Simulation summary

| formula | case | method | result |
|---|---|---|---|
| the reactant complex of the gas-phase ligand exchange SnCl2 + SiH2I2 → SnClI + SiH2ClI | singlet | ωB97X-D3(BJ) | Sn–Cl distance (bond broken in the reaction) 2.40 angstrom; Sn-Cl MBO (bond broken on reaction) 0.87; Si–I distance (bond broken in the reaction) 2.46 angstrom; Si-I MBO (bond broken on reaction) 1.00; Sn–I separation for the bond created by the reaction 3.07 angstrom; Mayer bond order of the Sn–I bond formed in the reaction 0.38 |
| reaction of Sn(OH)Cl with H₂O to form Sn(OH)₂ and HCl in the gas phase | - | ωB97X-D3(BJ) | length of the reacting Sn–Cl bond in the first reactant 2.37 angstrom; Mayer bond order of the reacting Sn-Cl bond in the first reactant 0.94; Hirshfeld partial charge on the Sn atom of the first reactant 0.52 e; separation between the H and O atoms of the second reactant's reacting bond 0.96 angstrom; Mayer bond order of the reacting H-O bond in the second reactant 1.00 |
| reactant-side complex (gas-phase protolysis, SnClF + HF → SnF₂ + HCl) | in the singlet electronic state | ωB97X-D3(BJ) | Sn–Cl distance (bond broken in the reaction) 2.42 angstrom; Sn-Cl MBO (bond broken on reaction) 0.83; H–F distance (bond broken in the reaction) 0.95 angstrom; H-F MBO (bond broken on reaction) 0.88; Sn–F separation for the bond created by the reaction 2.58 angstrom; Mayer bond order of the Sn–F bond formed in the reaction 0.18 |